Calculated properties

* Sr2BO3Br (P321): DFT-HSE06 computed smallest direct gap 4.114 eV
* KNCO (R3m): DFT-HSE06 computed smallest direct gap 5.989 eV, hole mass (harmonic mean over directions) 2.693 m_e